DFT results

At the HSE06 + spin-orbit coupling level, Ga1 In1 Te4 Zn1 (No. 82) shows a ni(900 K) of 3e+15 cm⁻³.

At the r2SCAN + spin-orbit coupling level, Ag5 O4 P1 Te1 (No. 129) (remark: The undoped crystal's own electrons and holes change the coefficient by 10 μV/K or more up to 10¹⁹ per cm³ at 900 K, and the second set's often at heavier doping and lower temperature too. Those values hang on the gap, and on giving electrons and holes the same relaxation time. r2SCAN usually makes a gap too narrow. HSE06 gives these bands a gap of 1.37 eV) shows a ni(600 K) of 4.1e+16 cm⁻³ and a ni(900 K) of 8.5e+17 cm⁻³.

At the HSE06 + spin-orbit coupling level, Al1 In1 Sb2 (No. 115) shows a ni(600 K) of 5.3e+14 cm⁻³ and a ni(900 K) of 4.1e+16 cm⁻³.

According to HSE06 + spin-orbit coupling, Ge1 Sn3 Te4 (No. 160) has a ni(300 K) of 6e+16 cm⁻³, a ni(600 K) of 1.2e+18 cm⁻³ and a ni(900 K) of 6.6e+18 cm⁻³.

At the HSE06 + spin-orbit coupling level, Cd1 K1 Sb1 (No. 129) shows a ni(300 K) of 7.2e+17 cm⁻³, a ni(600 K) of 7.6e+18 cm⁻³ and a ni(900 K) of 2.1e+19 cm⁻³.

According to r2SCAN + spin-orbit coupling, Ba3 Cu2 Mg2 Sb4 (No. 164) (remark: The undoped crystal's own electrons and holes change the coefficient by 10 μV/K or more up to 10¹⁹ per cm³ at 600 K and up to 10¹⁹ at 900 K, and the second set's often at heavier doping and lower temperature too. Those values hang on the gap, and on giving electrons and holes the same relaxation time. r2SCAN usually makes a gap too narrow. HSE06 gives these bands a gap of 0.56 eV) has a ni(300 K) of 6.1e+16 cm⁻³, a ni(600 K) of 2.9e+18 cm⁻³ and a ni(900 K) of 1.4e+19 cm⁻³.

At the r2SCAN + spin-orbit coupling level, Bi1 P5 (No. 11) (remark: The undoped crystal's own electrons and holes change the coefficient by 10 μV/K or more up to 10²⁰ per cm³ at 300 K, up to 10²⁰ at 600 K and up to 10²⁰ at 900 K, and the second set's often at heavier doping and lower temperature too. Those values, of which some even have their sign reversed, hang on the overlap, and on giving electrons and holes the same relaxation time. r2SCAN can close a real gap. HSE06 gives these bands no gap) shows a ni(300 K) of 1.2e+20 cm⁻³, a ni(600 K) of 1.7e+20 cm⁻³ and a ni(900 K) of 2.3e+20 cm⁻³.

According to HSE06 + spin-orbit coupling, Ag6TeO6 (R-3) has a ni(900 K) of 1.3e+17 cm⁻³.